Computed values

silicon atom hopping along the O-Si⁴⁺-O linkage around site 13 (Si-O-Si bond angles of 120° and 151°) in an amorphous SiO2 network with one oxygen vacancy / PET-MAD (a learned potential) / formation energy E_f relative to the atom in bulk crystalline Si 4.49 eV / site energy difference (final site minus initial site) -0.430 eV / E_mig 1.11 eV